Simulation summary

We ran r2SCAN meta-GGA on tetragonal Hf2Pd2Ge (P4/mbm, #127) and found that its volume is 18.1 Å³ per atom.
We ran r²SCAN+U on monoclinic Li2Cr3WO8 (Cc, #9) and found that its volume is 10.0 Å³ per atom.
We ran r2SCAN meta-GGA on orthorhombic PdPt4Au2 (Cmmm, #65) and found that its volume is 16.1 Å³ per atom.
When orthorhombic Cs3TlO2 (Pmmn, #59) is calculated with r²SCAN+rVV10, the volume is 30.8 Å³ per atom.
When tetragonal Sr2ZrPt4Ga3 (P-4m2, #115) is calculated with r2SCAN meta-GGA, the volume is 20.4 Å³ per atom.
We ran r²SCAN+rVV10 on tetragonal Cs2Mg2SbAs (P4mm, #99) and found that its volume is 32.9 Å³ per atom.
When orthorhombic Li2ZnH4 (Pnma, #62) is calculated with r2SCAN meta-GGA, the volume is 9.5 Å³ per atom.
When cubic RhIrAl2 (Fm-3m, #225) is calculated with r2SCAN meta-GGA, the volume is 13.3 Å³ per atom.
When tetragonal SrCu6Sn2 (P4/mmm, #123) is calculated with r2SCAN meta-GGA, the volume is 17.6 Å³ per atom.
When hexagonal KGe2V3O9 (P6_3/mmc, #194) is calculated with r²SCAN+U, the volume is 13.7 Å³ per atom.
We ran r2SCAN meta-GGA on tetragonal VPd5As (P4/mmm, #123) and found that its volume is 15.5 Å³ per atom.
When triclinic YScMg3 (P-1, #2) is calculated with r2SCAN meta-GGA, the volume is 25.0 Å³ per atom.
When monoclinic Li3Ni4O8 (C2/m, #12) is calculated with r²SCAN+U, the volume is 8.8 Å³ per atom.
We ran r2SCAN meta-GGA on monoclinic SrCa2MgF8 (P2/m, #10) and found that its volume is 13.3 Å³ per atom.
When trigonal Cs3Na2LaF9 (P-3m1, #164) is calculated with r2SCAN meta-GGA, the volume is 19.3 Å³ per atom.
When tetragonal Ca2Pt3AlSi4 (P-4m2, #115) is calculated with r2SCAN meta-GGA, the volume is 17.5 Å³ per atom.
We ran r²SCAN+rVV10 on rhombohedral KLaTeSe (R3m, #160) and found that its volume is 35.0 Å³ per atom.
We ran r2SCAN meta-GGA on tetragonal MgAg5Al2 (I4/mmm, #139) and found that its volume is 16.8 Å³ per atom.
When tetragonal CrNi5Cu2 (I4/mmm, #139) is calculated with r2SCAN meta-GGA, the volume is 10.9 Å³ per atom.
We ran r2SCAN meta-GGA on monoclinic NaMg3(HPO4)2(PO4) (C2/c, #15) and found that its volume is 10.0 Å³ per atom.
We ran r2SCAN meta-GGA on tetragonal MgRh4Sn6 (I-42m, #121) and found that its volume is 20.8 Å³ per atom.
When monoclinic Y2W2C3 (C2/m, #12) is calculated with r2SCAN meta-GGA, the volume is 14.8 Å³ per atom.
When monoclinic NaCuMnSe3 (P2_1/m, #11) is calculated with r2SCAN meta-GGA, the volume is 20.8 Å³ per atom.
We ran r2SCAN meta-GGA on tetragonal YCoC (P4/mmm, #123) and found that its volume is 15.3 Å³ per atom.